First-principles data

formula & space group & system & theory & average surface energy of the two slab faces [J/m^2] & average isotropic surface stress (positive = tensile) [N/m] \\
\hline
(101)-oriented BaPtSi$_3$ surface & I4mm & terminated by Si over Pt and, on the other side, terminated by Ba over Si & r²SCAN & 1.08 & 2.0 \\
Au2InGa & P21/m & (10-1) surface, ending in Au over In and, on the other side, ending in Au over 2 Ga & r²SCAN & 0.90 & -0.7 \\
(010)-oriented Ba$_9$Nb$_{10}$O$_{30}$ surface & P$\bar{1}$ & terminated by O (out of NbO$_2$) over Ba (out of BaO), 2 O (out of NbO$_2$), BaO, NbO$_2$, BaO, NbO$_2$, BaO, NbO$_2$ and BaO and, on the other side, terminated by Nb (out of NbO$_2$) over O (out of BaO), NbO (out of NbO$_2$) and BaO & r²SCAN & 1.44 & 0.3 \\
(101)-oriented FeMnSc surface & Imma & terminated by half a layer of Mn over Sc & r²SCAN & 1.92 & 1.4 \\